Relaxed structures from a DFT study of the etch step (*N)2SiF2 + FNO(g) → (*N)SiF3 + *N(NO) (FNO breaking the Si-N back bond; once the site has reacted with 1 HF; the site also has a dative bond to *NH2) on β-Si3N4(0001) with 6.0 F and 6.0 NH per nm²

They can include metastable forms, forms that only their symmetry keeps from distorting, and reference structures, such as a clean host or a free molecule. Many lattices were held, and may come from another functional. Learned potentials proposed many of the starting structures, and made any amorphous part.

A slab (11 F, 28 H, 61 N, 1 O and 45 Si atoms), relaxed in r2SCAN+rVV10 with the first 60 atoms held:
146
Lattice="13.1581 0 0 -6.5791 11.3953 0 0 0 25" pbc="T T F"
H 10.907 0.976 6
H 6.859 1.361 6
H 1.971 1.461 6
H 4.328 4.775 6
H 0.28 5.159 6
H 8.55 5.26 6
H -2.251 8.573 6
H 6.859 8.958 6
H 1.971 9.058 6
H 4.546 1.866 6.36
H -0.657 2.727 6.36
H 9.269 3.005 6.359
H -2.033 5.664 6.36
H 5.922 6.525 6.36
H 2.689 6.803 6.359
H 4.546 9.463 6.36
H -0.657 10.323 6.36
H -3.89 10.602 6.359
N 8.772 0 7.197
Si 10.487 0.212 7.197
Si 7.731 1.379 7.197
Si 1.52 2.207 7.197
N -0.203 2.392 7.197
N 4.609 2.426 7.197
N 8.752 2.779 7.197
N 2.193 3.798 7.197
Si 3.908 4.011 7.197
Si 1.152 5.177 7.197
Si 8.099 6.006 7.197
N -1.97 6.225 7.197
N 6.376 6.191 7.197
N 2.173 6.577 7.197
N -4.386 7.597 7.197
Si -2.672 7.809 7.197
Si 7.731 8.975 7.197
Si 1.52 9.804 7.197
N -0.203 9.989 7.197
N 4.609 10.023 7.197
N -4.406 10.375 7.197
N 4.386 0 8.649
N 10.985 1.02 8.649
N 1.97 1.372 8.649
N 6.783 1.406 8.649
Si 5.059 1.591 8.649
Si -1.152 2.42 8.649
Si 9.251 3.586 8.649
N -2.193 3.799 8.649
N 4.406 4.818 8.649
N 0.203 5.205 8.649
N 8.549 5.171 8.649
Si -1.52 5.389 8.649
Si 5.427 6.218 8.649
Si 2.672 7.384 8.649
N 4.386 7.597 8.649
N -2.173 8.617 8.649
N 1.97 8.969 8.649
N 6.782 9.003 8.649
Si 5.059 9.188 8.649
Si -1.152 10.017 8.649
Si -3.908 11.183 8.649
Si 10.49 0.189 10.081
Si 7.746 1.372 10.085
Si 1.513 2.186 10.143
N -0.22 2.394 10.09
N 4.629 2.424 10.1
N 8.761 2.785 10.101
N 2.195 3.78 10.109
Si 3.906 4.002 10.088
Si 1.165 5.163 10.088
Si 8.089 6.016 10.088
N -1.942 6.224 10.106
N 6.363 6.19 10.099
N 2.164 6.587 10.102
N -4.382 7.599 10.101
Si -2.667 7.808 10.095
Si 7.745 8.992 10.093
Si 1.504 9.799 10.094
N -0.22 9.984 10.104
N 4.626 10.009 10.104
N -4.401 10.402 10.113
N 2.201 11.384 10.099
N 10.962 1.018 11.531
N 6.81 1.336 11.522
Si -1.211 2.426 11.487
N 4.343 4.865 11.511
N 0.223 5.106 11.543
N 8.568 5.195 11.53
N -2.212 8.637 11.537
N 1.984 8.983 11.539
N 6.792 8.954 11.531
N 1.916 1.381 11.618
Si 5.101 1.611 11.566
Si 9.228 3.605 11.564
Si -1.49 5.399 11.568
Si 5.416 6.213 11.56
Si 2.659 7.389 11.569
Si 5.083 9.177 11.565
Si -1.175 10.025 11.57
Si -3.925 11.215 11.603
N 4.385 0.028 11.665
N 10.954 3.814 11.656
N 4.379 7.6 11.672
N -0.204 2.353 12.946
N 4.818 2.624 12.913
N 8.699 2.727 12.935
N 6.436 6.149 12.934
N -1.947 6.307 12.939
N 2.102 6.521 12.944
N -0.157 9.955 12.947
N 4.622 10.097 12.936
Si 10.437 0.206 12.961
Si 7.724 1.342 12.973
Si 3.924 4.051 12.966
Si 1.194 5.098 12.971
Si 8.121 6.01 12.978
Si -2.691 7.832 12.982
Si 7.727 8.926 12.98
Si 1.524 9.799 12.982
N -4.478 10.313 12.952
N 8.777 7.579 13.132
N 2.184 11.379 13.128
N 2.239 3.755 13.162
Si 1.708 2.109 13.268
H -0.524 1.539 13.476
H -0.479 3.102 13.587
H 4.805 2.088 13.773
H 9.07 3.065 13.815
H -1.883 5.805 13.818
H 5.967 6.381 13.801
H 2.571 6.785 13.803
H 4.652 9.574 13.804
H -0.627 10.194 13.814
H -4.019 10.544 13.831
F 2.953 1.221 13.879
F 10.947 1.035 14.238
F 4.34 4.936 14.233
F 0.176 5.018 14.211
F 8.615 5.173 14.245
F 6.739 8.88 14.236
F 6.794 1.314 14.266
F -2.219 8.65 14.261
F 2.032 8.983 14.256
F 1.06 1.94 14.804
F -4.08 10.308 15.832
N -5.337 11.147 16.34
O 1.534 0.363 17.235

A slab (11 F, 28 H, 61 N, 1 O and 45 Si atoms), relaxed in r2SCAN+rVV10 with the first 60 atoms held:
146
Lattice="13.1581 0 0 -6.5791 11.3953 0 0 0 25" pbc="T T F"
H 10.907 0.976 6
H 6.859 1.361 6
H 1.971 1.461 6
H 4.328 4.775 6
H 0.28 5.159 6
H 8.55 5.26 6
H -2.251 8.573 6
H 6.859 8.958 6
H 1.971 9.058 6
H 4.546 1.866 6.36
H -0.657 2.727 6.36
H 9.269 3.005 6.359
H -2.033 5.664 6.36
H 5.922 6.525 6.36
H 2.689 6.803 6.359
H 4.546 9.463 6.36
H -0.657 10.323 6.36
H -3.89 10.602 6.359
N 8.772 0 7.197
Si 10.487 0.212 7.197
Si 7.731 1.379 7.197
Si 1.52 2.207 7.197
N -0.203 2.392 7.197
N 4.609 2.426 7.197
N 8.752 2.779 7.197
N 2.193 3.798 7.197
Si 3.908 4.011 7.197
Si 1.152 5.177 7.197
Si 8.099 6.006 7.197
N -1.97 6.225 7.197
N 6.376 6.191 7.197
N 2.173 6.577 7.197
N -4.386 7.597 7.197
Si -2.672 7.809 7.197
Si 7.731 8.975 7.197
Si 1.52 9.804 7.197
N -0.203 9.989 7.197
N 4.609 10.023 7.197
N -4.406 10.375 7.197
N 4.386 0 8.649
N 10.985 1.02 8.649
N 1.97 1.372 8.649
N 6.783 1.406 8.649
Si 5.059 1.591 8.649
Si -1.152 2.42 8.649
Si 9.251 3.586 8.649
N -2.193 3.799 8.649
N 4.406 4.818 8.649
N 0.203 5.205 8.649
N 8.549 5.171 8.649
Si -1.52 5.389 8.649
Si 5.427 6.218 8.649
Si 2.672 7.384 8.649
N 4.386 7.597 8.649
N -2.173 8.617 8.649
N 1.97 8.969 8.649
N 6.782 9.003 8.649
Si 5.059 9.188 8.649
Si -1.152 10.017 8.649
Si -3.908 11.183 8.649
Si 10.49 0.189 10.081
Si 7.745 1.372 10.085
Si 1.513 2.188 10.141
N -0.22 2.395 10.089
N 4.629 2.423 10.102
N 8.762 2.785 10.101
N 2.195 3.78 10.108
Si 3.907 4.001 10.09
Si 1.166 5.163 10.088
Si 8.089 6.016 10.088
N -1.942 6.223 10.107
N 6.364 6.192 10.099
N 2.163 6.588 10.101
N -4.382 7.599 10.102
Si -2.666 7.807 10.094
Si 7.745 8.991 10.091
Si 1.504 9.8 10.094
N -0.221 9.984 10.104
N 4.626 10.01 10.104
N -4.401 10.401 10.112
N 2.201 11.384 10.099
N 10.963 1.018 11.531
N 6.81 1.337 11.522
Si -1.209 2.425 11.488
N 4.341 4.867 11.51
N 0.225 5.106 11.544
N 8.571 5.195 11.53
N -2.211 8.637 11.536
N 1.982 8.983 11.539
N 6.792 8.956 11.531
N 1.914 1.381 11.615
Si 5.101 1.615 11.574
Si 9.23 3.604 11.565
Si -1.486 5.399 11.569
Si 5.414 6.212 11.559
Si 2.658 7.389 11.569
Si 5.08 9.178 11.565
Si -1.173 10.027 11.569
Si -3.924 11.217 11.598
N 4.385 0.028 11.667
N -2.201 3.814 11.658
N 4.378 7.6 11.671
N -0.202 2.349 12.947
N 4.821 2.628 12.918
N 8.701 2.728 12.935
N 6.437 6.153 12.932
N -1.941 6.308 12.942
N 2.1 6.524 12.944
N -0.157 9.955 12.948
N 4.625 10.097 12.937
Si 10.439 0.206 12.962
Si 7.727 1.342 12.972
Si 3.93 4.054 12.97
Si 1.197 5.098 12.973
Si 8.119 6.006 12.977
Si -2.69 7.829 12.977
Si 7.726 8.92 12.976
Si 1.525 9.8 12.981
N -4.476 10.308 12.951
N 8.779 7.577 13.13
N 2.186 11.379 13.124
N 2.243 3.755 13.159
Si 1.707 2.112 13.265
H -0.52 1.533 13.476
H -0.477 3.096 13.591
H 4.855 2.14 13.809
H 9.082 3.056 13.815
H -1.886 5.802 13.819
H 5.962 6.35 13.805
H 2.583 6.776 13.799
H 4.644 9.572 13.804
H -0.616 10.241 13.807
H -3.991 10.561 13.804
F 2.944 1.203 13.869
F 10.946 1.039 14.236
F 0.182 5.013 14.215
F 4.333 4.971 14.216
F 8.615 5.174 14.246
F 6.756 8.889 14.246
F 6.797 1.307 14.262
F -2.236 8.658 14.261
F 2.035 8.985 14.255
F 1.072 1.961 14.806
F 4.6 2.409 15.896
N 3.177 2.362 16.596
O 2.955 1.315 16.934

A slab (11 F, 28 H, 61 N, 1 O and 45 Si atoms), relaxed in r2SCAN+rVV10 with the first 60 atoms held:
146
Lattice="13.1581 0 0 -6.5791 11.3953 0 0 0 25" pbc="T T F"
H 10.907 0.976 6
H 6.859 1.361 6
H 1.971 1.461 6
H 4.328 4.775 6
H 0.28 5.159 6
H 8.55 5.26 6
H -2.251 8.573 6
H 6.859 8.958 6
H 1.971 9.058 6
H 4.546 1.866 6.36
H -0.657 2.727 6.36
H 9.269 3.005 6.359
H -2.033 5.664 6.36
H 5.922 6.525 6.36
H 2.689 6.803 6.359
H 4.546 9.463 6.36
H -0.657 10.323 6.36
H -3.89 10.602 6.359
N 8.772 0 7.197
Si 10.487 0.212 7.197
Si 7.731 1.379 7.197
Si 1.52 2.207 7.197
N -0.203 2.392 7.197
N 4.609 2.426 7.197
N 8.752 2.779 7.197
N 2.193 3.798 7.197
Si 3.908 4.011 7.197
Si 1.152 5.177 7.197
Si 8.099 6.006 7.197
N -1.97 6.225 7.197
N 6.376 6.191 7.197
N 2.173 6.577 7.197
N -4.386 7.597 7.197
Si -2.672 7.809 7.197
Si 7.731 8.975 7.197
Si 1.52 9.804 7.197
N -0.203 9.989 7.197
N 4.609 10.023 7.197
N -4.406 10.375 7.197
N 4.386 0 8.649
N 10.985 1.02 8.649
N 1.97 1.372 8.649
N 6.783 1.406 8.649
Si 5.059 1.591 8.649
Si -1.152 2.42 8.649
Si 9.251 3.586 8.649
N -2.193 3.799 8.649
N 4.406 4.818 8.649
N 0.203 5.205 8.649
N 8.549 5.171 8.649
Si -1.52 5.389 8.649
Si 5.427 6.218 8.649
Si 2.672 7.384 8.649
N 4.386 7.597 8.649
N -2.173 8.617 8.649
N 1.97 8.969 8.649
N 6.782 9.003 8.649
Si 5.059 9.188 8.649
Si -1.152 10.017 8.649
Si -3.908 11.183 8.649
Si 10.503 0.195 10.093
Si 7.748 1.373 10.084
Si 1.512 2.185 10.142
N -0.223 2.4 10.105
N 4.627 2.424 10.094
N 8.756 2.788 10.098
N 2.188 3.779 10.115
Si 3.901 3.999 10.09
Si 1.16 5.166 10.088
Si 8.079 6.013 10.091
N -1.954 6.228 10.093
N 6.351 6.178 10.109
N 2.169 6.583 10.098
N 8.77 7.596 10.103
Si -2.672 7.809 10.09
Si 7.742 8.986 10.093
Si 1.512 9.802 10.094
N -0.213 9.986 10.1
N 4.632 10.01 10.109
N -4.391 10.384 10.099
N 2.211 11.388 10.108
N 6.812 1.352 11.523
Si -1.221 2.457 11.507
N 4.323 4.834 11.536
N 0.206 5.136 11.534
N 8.543 5.196 11.536
N -2.2 8.628 11.53
N 1.988 8.979 11.537
N 6.803 8.973 11.543
N 4.4 0.025 11.646
N 10.985 1.025 11.551
N 1.918 1.351 11.605
Si 5.102 1.607 11.555
Si 9.211 3.612 11.56
N 10.928 3.836 11.626
Si -1.508 5.416 11.555
Si 5.399 6.185 11.574
Si 2.67 7.388 11.562
Si 5.088 9.173 11.572
Si -1.164 10.016 11.565
Si -3.899 11.191 11.572
N 4.387 7.591 11.663
N 4.737 2.564 12.912
N 8.7 2.732 12.935
N -1.978 6.309 12.929
N 2.134 6.503 12.929
N -0.147 9.955 12.942
N 4.605 10.077 12.941
N -4.328 10.244 12.923
Si 10.458 0.203 12.979
Si 7.73 1.343 12.974
N -0.28 2.572 13.022
Si 3.835 3.988 12.968
Si 1.18 5.111 12.961
Si 8.101 6.006 12.987
N 6.414 6.133 12.954
Si -2.709 7.841 12.977
Si 7.752 8.949 12.983
Si 1.537 9.802 12.979
N 8.761 7.573 13.137
N 2.194 11.382 13.127
Si 1.533 1.977 13.222
N 2.135 3.699 13.167
H -0.458 3.477 13.453
H -0.726 1.93 13.686
H 4.659 1.996 13.748
H 9.092 3.057 13.811
H -1.95 5.794 13.802
H 5.937 6.346 13.822
H 2.573 6.786 13.798
H 4.693 9.58 13.82
H -0.616 10.198 13.808
H -4.05 10.655 13.808
F 0.704 0.699 13.908
F 2.777 1.518 14.211
F 0.167 5.157 14.207
F 10.937 1.037 14.261
F 6.79 1.318 14.261
F 4.264 4.851 14.255
F 8.603 5.173 14.255
F -2.222 8.638 14.269
F 2.028 8.976 14.253
F 6.793 8.971 14.257
F 0.709 2.801 15.65
N 1.966 3.764 16.033
O 2.74 3.163 16.577

A slab (11 F, 28 H, 61 N, 1 O and 45 Si atoms), relaxed in r2SCAN+rVV10 with the first 60 atoms held:
146
Lattice="13.1581 0 0 -6.5791 11.3953 0 0 0 25" pbc="T T F"
H 10.907 0.976 6
H 6.859 1.361 6
H 1.971 1.461 6
H 4.328 4.775 6
H 0.28 5.159 6
H 8.55 5.26 6
H -2.251 8.573 6
H 6.859 8.958 6
H 1.971 9.058 6
H 4.546 1.866 6.36
H -0.657 2.727 6.36
H 9.269 3.005 6.359
H -2.033 5.664 6.36
H 5.922 6.525 6.36
H 2.689 6.803 6.359
H 4.546 9.463 6.36
H -0.657 10.323 6.36
H -3.89 10.602 6.359
N 8.772 0 7.197
Si 10.487 0.212 7.197
Si 7.731 1.379 7.197
Si 1.52 2.207 7.197
N -0.203 2.392 7.197
N 4.609 2.426 7.197
N 8.752 2.779 7.197
N 2.193 3.798 7.197
Si 3.908 4.011 7.197
Si 1.152 5.177 7.197
Si 8.099 6.006 7.197
N -1.97 6.225 7.197
N 6.376 6.191 7.197
N 2.173 6.577 7.197
N -4.386 7.597 7.197
Si -2.672 7.809 7.197
Si 7.731 8.975 7.197
Si 1.52 9.804 7.197
N -0.203 9.989 7.197
N 4.609 10.023 7.197
N -4.406 10.375 7.197
N 4.386 0 8.649
N 10.985 1.02 8.649
N 1.97 1.372 8.649
N 6.783 1.406 8.649
Si 5.059 1.591 8.649
Si -1.152 2.42 8.649
Si 9.251 3.586 8.649
N -2.193 3.799 8.649
N 4.406 4.818 8.649
N 0.203 5.205 8.649
N 8.549 5.171 8.649
Si -1.52 5.389 8.649
Si 5.427 6.218 8.649
Si 2.672 7.384 8.649
N 4.386 7.597 8.649
N -2.173 8.617 8.649
N 1.97 8.969 8.649
N 6.782 9.003 8.649
Si 5.059 9.188 8.649
Si -1.152 10.017 8.649
Si -3.908 11.183 8.649
Si 10.498 0.191 10.088
Si 7.747 1.372 10.083
N -0.226 2.402 10.1
N 4.631 2.425 10.092
N 8.753 2.786 10.095
N 2.19 3.774 10.141
Si 3.903 3.994 10.082
Si 1.162 5.161 10.089
Si 8.083 6.017 10.089
N -1.947 6.227 10.095
N 6.356 6.182 10.102
N 2.17 6.581 10.099
N -4.385 7.6 10.104
Si -2.668 7.809 10.092
Si 7.746 8.996 10.094
Si 1.506 9.801 10.093
N -0.216 9.987 10.1
N 4.631 10.008 10.108
N -4.394 10.397 10.105
N 2.206 11.385 10.102
Si 1.508 2.168 10.173
N 10.97 1.021 11.544
N 6.811 1.354 11.521
Si 5.101 1.6 11.549
Si -1.234 2.448 11.489
N 4.341 4.834 11.519
N 0.215 5.124 11.544
N 8.54 5.193 11.533
N -2.187 8.618 11.531
N 1.982 8.978 11.537
N 6.806 8.972 11.544
N 4.394 0.029 11.638
Si 9.208 3.61 11.556
N 10.923 3.834 11.612
Si -1.508 5.409 11.555
Si 5.409 6.196 11.565
Si 2.671 7.392 11.557
Si 5.092 9.176 11.572
Si -1.172 10.019 11.563
Si -3.915 11.218 11.589
N 1.892 1.368 11.653
N 4.388 7.592 11.658
N 4.739 2.553 12.916
N 8.698 2.729 12.932
Si 3.877 3.992 12.939
N 6.42 6.142 12.946
N -1.972 6.302 12.93
N 2.137 6.507 12.929
N -0.153 9.962 12.941
N 4.596 10.072 12.939
N -4.28 10.203 12.914
Si 10.452 0.197 12.973
Si 7.726 1.342 12.973
N -0.321 2.556 12.999
Si 1.185 5.118 12.967
Si 8.105 6 12.985
Si -2.703 7.838 12.978
Si 7.765 8.942 12.978
Si 1.529 9.801 12.979
N 8.769 7.561 13.141
N 2.189 11.38 13.121
N 2.175 3.705 13.243
Si 1.431 1.914 13.393
H -0.491 3.465 13.421
H -0.801 1.934 13.658
H 4.564 1.955 13.717
F 0.584 0.518 13.754
H 9.087 3.058 13.808
H -1.964 5.782 13.8
H 5.953 6.409 13.805
H 2.591 6.792 13.79
H 4.744 9.603 13.825
H -0.622 10.201 13.808
H -4.022 10.626 13.799
F 2.799 1.308 14.125
F 4.312 4.885 14.209
F 0.185 5.142 14.224
F 10.92 1.029 14.262
F 6.792 1.318 14.263
F 8.6 5.159 14.251
F -2.205 8.616 14.278
F 2.015 8.973 14.254
F 6.8 8.962 14.25
F 0.937 2.455 15.046
N 2.234 3.852 15.53
O 3.08 3.324 16.021

A slab (11 F, 28 H, 61 N, 1 O and 45 Si atoms), relaxed in r2SCAN+rVV10 with the first 60 atoms held:
146
Lattice="13.1581 0 0 -6.5791 11.3953 0 0 0 25" pbc="T T F"
H 10.907 0.976 6
H 6.859 1.361 6
H 1.971 1.461 6
H 4.328 4.775 6
H 0.28 5.159 6
H 8.55 5.26 6
H -2.251 8.573 6
H 6.859 8.958 6
H 1.971 9.058 6
H 4.546 1.866 6.36
H -0.657 2.727 6.36
H 9.268 3.005 6.359
H -2.033 5.664 6.36
H 5.922 6.525 6.36
H 2.69 6.803 6.359
H 4.546 9.463 6.36
H -0.657 10.323 6.36
H -3.89 10.602 6.359
N 8.772 0 7.197
Si 10.487 0.212 7.197
Si 7.731 1.378 7.197
Si 1.52 2.207 7.197
N -0.203 2.392 7.197
N 4.609 2.426 7.197
N 8.752 2.779 7.197
N 2.193 3.798 7.197
Si 3.908 4.011 7.197
Si 1.152 5.177 7.197
Si 8.099 6.006 7.197
N -1.97 6.225 7.197
N 6.376 6.19 7.197
N 2.173 6.577 7.197
N -4.386 7.597 7.197
Si -2.672 7.809 7.197
Si 7.731 8.975 7.197
Si 1.52 9.804 7.197
N -0.203 9.989 7.197
N 4.609 10.023 7.197
N -4.406 10.375 7.197
N 4.386 0 8.649
N 10.985 1.02 8.649
N 1.97 1.372 8.649
N 6.782 1.406 8.649
Si 5.059 1.591 8.649
Si -1.152 2.42 8.649
Si 9.251 3.586 8.649
N -2.193 3.798 8.649
N 4.406 4.818 8.649
N 0.203 5.205 8.649
N 8.549 5.171 8.649
Si -1.52 5.39 8.649
Si 5.427 6.218 8.649
Si 2.672 7.384 8.649
N 4.386 7.597 8.649
N -2.173 8.617 8.649
N 1.97 8.969 8.649
N 6.782 9.003 8.649
Si 5.059 9.188 8.649
Si -1.152 10.017 8.649
Si -3.908 11.183 8.649
N 8.771 0.013 10.089
Si 10.483 0.189 10.077
Si 7.735 1.393 10.091
N -0.229 2.41 10.089
N 4.616 2.419 10.097
N 8.759 2.794 10.1
Si 3.902 3.996 10.105
Si 1.169 5.171 10.114
Si 8.089 6.014 10.089
N -1.935 6.218 10.105
N 6.363 6.183 10.095
N 2.173 6.592 10.107
N -4.378 7.594 10.111
Si -2.659 7.804 10.094
Si 7.748 8.985 10.09
Si 1.505 9.827 10.079
N -0.215 9.994 10.094
N 4.626 10.015 10.101
N -4.371 10.365 10.082
Si 1.498 2.146 10.179
N 2.183 3.763 10.193
N 10.952 1.011 11.526
N 6.795 1.398 11.532
Si -1.257 2.411 11.459
N 4.354 4.846 11.543
N 8.558 5.194 11.528
Si 2.684 7.464 11.534
N -2.159 8.605 11.53
N 1.999 9.038 11.517
N 6.806 8.992 11.54
N 4.404 0.015 11.638
N 1.822 1.266 11.636
Si 5.076 1.604 11.566
Si 9.221 3.615 11.56
N 10.948 3.821 11.633
N 0.253 5.188 11.607
Si -1.497 5.406 11.575
Si 5.419 6.22 11.555
N 4.399 7.61 11.629
Si 5.089 9.197 11.572
Si -1.152 10.012 11.562
Si -3.886 11.166 11.559
H 0.331 3.416 12.537
N -0.156 2.565 12.827
N 4.602 2.521 12.924
N 8.699 2.755 12.937
N 6.449 6.202 12.913
N -1.987 6.288 12.94
N -0.135 9.976 12.935
N -4.253 10.142 12.875
N 4.519 10.054 12.935
Si 10.456 0.223 12.982
Si 7.719 1.375 12.984
Si 3.971 4.07 13.03
Si 8.122 5.996 12.983
N 2.123 6.722 12.957
Si -2.692 7.831 12.976
Si 7.763 8.907 12.971
Si 1.551 9.841 12.98
N 8.768 0.03 13.127
Si 1.163 5.372 13.08
N 8.787 7.549 13.151
F 0.163 0.071 13.349
Si 1.127 1.349 13.363
N 2.269 4.085 13.554
H 4.378 1.938 13.725
H -0.666 2.796 13.682
H -3.738 10.366 13.717
H 9.119 3.056 13.809
H -1.987 5.769 13.809
H 5.986 6.434 13.783
H 2.666 6.959 13.78
H 4.759 9.627 13.823
H -0.599 10.215 13.805
F 2.603 1.028 13.99
F 10.965 1.125 14.191
F 4.588 4.954 14.21
F 6.789 8.919 14.235
F 6.765 1.359 14.255
F 8.586 5.149 14.252
F 0.13 5.361 14.284
F -2.195 8.636 14.26
F 2.018 9.053 14.282
F 0.693 1.842 14.881
N 2.163 3.853 15.027
O 3.1 3.292 15.483

A slab (11 F, 28 H, 61 N, 1 O and 45 Si atoms), relaxed in r2SCAN+rVV10 with the first 60 atoms held:
146
Lattice="13.1581 0 0 -6.5791 11.3953 0 0 0 25" pbc="T T F"
H 10.907 0.976 6
H 6.859 1.361 6
H 1.971 1.461 6
H 4.328 4.775 6
H 0.28 5.159 6
H 8.55 5.26 6
H -2.251 8.573 6
H 6.859 8.958 6
H 1.971 9.058 6
H 4.546 1.866 6.36
H -0.657 2.727 6.36
H 9.269 3.005 6.359
H -2.033 5.664 6.36
H 5.922 6.525 6.36
H 2.689 6.803 6.359
H 4.546 9.463 6.36
H -0.657 10.323 6.36
H -3.89 10.602 6.359
N 8.772 0 7.197
Si 10.487 0.212 7.197
Si 7.731 1.379 7.197
Si 1.52 2.207 7.197
N -0.203 2.392 7.197
N 4.609 2.426 7.197
N 8.752 2.779 7.197
N 2.193 3.798 7.197
Si 3.908 4.011 7.197
Si 1.152 5.177 7.197
Si 8.099 6.006 7.197
N -1.97 6.225 7.197
N 6.376 6.191 7.197
N 2.173 6.577 7.197
N -4.386 7.597 7.197
Si -2.672 7.809 7.197
Si 7.731 8.975 7.197
Si 1.52 9.804 7.197
N -0.203 9.989 7.197
N 4.609 10.023 7.197
N -4.406 10.375 7.197
N 4.386 0 8.649
N 10.985 1.02 8.649
N 1.97 1.372 8.649
N 6.783 1.406 8.649
Si 5.059 1.591 8.649
Si -1.152 2.42 8.649
Si 9.251 3.586 8.649
N -2.193 3.799 8.649
N 4.406 4.818 8.649
N 0.203 5.205 8.649
N 8.549 5.171 8.649
Si -1.52 5.389 8.649
Si 5.427 6.218 8.649
Si 2.672 7.384 8.649
N 4.386 7.597 8.649
N -2.173 8.617 8.649
N 1.97 8.969 8.649
N 6.782 9.003 8.649
Si 5.059 9.188 8.649
Si -1.152 10.017 8.649
Si -3.908 11.183 8.649
N 8.78 0.019 10.089
Si 10.497 0.212 10.1
Si 7.737 1.392 10.089
Si 1.482 2.227 10.068
N -0.23 2.393 10.144
N 4.617 2.413 10.102
N 8.739 2.8 10.095
Si 3.915 4.002 10.115
Si 1.156 5.188 10.117
Si 8.078 6.002 10.091
N -1.926 6.235 10.1
N 6.351 6.181 10.102
N 2.17 6.595 10.097
N 8.775 7.58 10.101
Si -2.667 7.799 10.089
Si 7.736 8.954 10.083
Si 1.523 9.83 10.079
N -0.206 9.978 10.096
N 4.628 10.022 10.098
N -4.373 10.338 10.08
N 2.195 3.791 10.162
N 2.037 1.252 11.431
N 6.794 1.384 11.533
N 8.535 5.195 11.535
Si 2.654 7.439 11.544
N -2.218 8.635 11.534
N 6.788 8.948 11.52
N 2.021 9.038 11.512
N 10.969 1.029 11.551
Si 5.081 1.588 11.568
Si -1.216 2.466 11.619
Si 9.221 3.619 11.551
N 10.918 3.85 11.563
N 4.355 4.836 11.573
N 0.24 5.164 11.58
Si -1.49 5.398 11.566
Si 5.406 6.224 11.568
N 4.375 7.607 11.646
Si 5.074 9.188 11.56
Si -1.12 9.976 11.573
Si -3.817 11.042 11.556
N -2.143 11.371 11.668
N 1.713 1.899 12.53
N 4.54 2.483 12.91
N 8.704 2.75 12.933
N 6.437 6.224 12.927
N -1.973 6.299 12.934
N 2.045 6.671 12.921
N 4.614 10.09 12.934
N -4.45 10.261 12.92
Si 10.466 0.223 12.995
Si 7.731 1.363 12.978
Si 8.111 6.008 12.981
Si -2.696 7.824 12.983
Si 7.713 8.898 12.97
Si 1.57 9.821 12.976
N -0.118 9.909 12.951
N 8.769 0.012 13.109
Si 3.968 4.066 13.071
Si 1.146 5.247 13.061
N 8.777 7.572 13.134
N -0.569 2.717 13.179
O 2.059 1.39 13.597
H 4.411 1.913 13.741
H -0.024 2.055 13.706
N 2.334 4.144 13.665
H -1.306 3.055 13.788
H 9.066 3.094 13.814
H -1.863 5.813 13.817
H 5.97 6.415 13.805
H 2.556 6.905 13.766
H 4.654 9.572 13.804
H -0.593 10.128 13.82
H -4.147 10.68 13.79
F 6.764 1.351 14.241
F 6.762 8.922 14.247
F 10.902 0.954 14.336
F 4.731 4.779 14.286
F 8.578 5.172 14.255
F 0.148 5.339 14.309
F -2.225 8.657 14.257
F 2.097 9.034 14.257
Si 2.156 3.621 15.277
F 3.356 2.665 15.659
F 0.808 2.91 15.665
F 2.265 4.848 16.264
